Computed values

[PBEsol] V2NiSi2 (Immm) (remark: without LO-TO splitting): highest optical phonon frequency at Γ = 548 1/cm